Ti4Pd5Cu (P4/mmm)
functional: DFT-r2SCAN
electrons per atom (filled shells, Ti 3d): 2.8
band centre from the Fermi level (filled shells, Ti 3d): -2.19 eV
electrons per atom (filled shells, Pd 4d): 9.2
band centre from the Fermi level (filled shells, Pd 4d): -3.94 eV
electrons per atom (filled shells, Cu 3d): 9.8
band centre from the Fermi level (filled shells, Cu 3d): -2.74 eV

La3Ge2Cl (Immm)
functional: DFT-r2SCAN
electrons per atom (filled shells, La 5d): 1.9
band centre from the Fermi level (filled shells, La 5d): -1.85 eV
electrons per atom (filled shells, La 4f): 0.1
band centre from the Fermi level (filled shells, La 4f): -1.21 eV
electrons per atom (filled shells, Ge 4s): 1.4
band centre from the Fermi level (filled shells, Ge 4s): -7.31 eV

MgRhIrGe (F-43m)
functional: DFT-r2SCAN
electrons per atom (filled shells, Rh 4d): 8.6
band centre from the Fermi level (filled shells, Rh 4d): -3.33 eV
electrons per atom (filled shells, Ir 5d): 8.4
band centre from the Fermi level (filled shells, Ir 5d): -3.53 eV
electrons per atom (filled shells, Ge 4s): 1.4
band centre from the Fermi level (filled shells, Ge 4s): -10.64 eV

VCoRhGe (I-4m2)
functional: DFT-r2SCAN
electrons per atom (filled shells, V 3d): 3.9
band centre from the Fermi level (filled shells, V 3d): -2.56 eV
electrons per atom (filled shells, Co 3d): 7.9
band centre from the Fermi level (filled shells, Co 3d): -2.07 eV
electrons per atom (filled shells, Rh 4d): 8.3
band centre from the Fermi level (filled shells, Rh 4d): -3.67 eV

Mg2Pd2Si3 (C2/m)
functional: DFT-r2SCAN
electrons per atom (filled shells, Pd 4d): 9.3
band centre from the Fermi level (filled shells, Pd 4d): -4.57 eV
electrons per atom (filled shells, Si 3p): 3.2
band centre from the Fermi level (filled shells, Si 3p): -4.21 eV

Y6Sc2Mg (P42/mnm)
functional: DFT-r2SCAN
electrons per atom (filled shells, Y 4d): 2.2
band centre from the Fermi level (filled shells, Y 4d): -0.94 eV
electrons per atom (filled shells, Sc 3d): 1.7
band centre from the Fermi level (filled shells, Sc 3d): -0.78 eV

ordered Sr0.75Ca0.25Br2 (R-3m)
functional: r2SCAN+rVV10
electrons per atom (filled shells, Br 4p): 5.8
band centre from the valence band top (filled shells, Br 4p): -1.26 eV

La2Ni3AuSi4 (P-4m2)
functional: DFT-r2SCAN
electrons per atom (filled shells, La 5d): 2.4
band centre from the Fermi level (filled shells, La 5d): -2.85 eV
electrons per atom (filled shells, La 4f): 0.2
band centre from the Fermi level (filled shells, La 4f): -2.04 eV
electrons per atom (filled shells, Ni 3d): 8.9
band centre from the Fermi level (filled shells, Ni 3d): -2.10 eV